Computed values

formula, functional, result
"RbF(100) [Fm-3m] on a Bi2In4S9(101) [P2_1/m] substrate, coincidence cell 2", r2SCAN+rVV10, work of separation 0.317 J/m²; shortest distance across 2.47 Å; interface dipole -0.840 eV
BeO(0001)A [P6_3mc]/Li2O(111) [Fm-3m], r2SCAN+rVV10 with HSE06 band edges, valence offset (film less substrate) -1.18 eV; conduction offset (film less substrate) 1.74 eV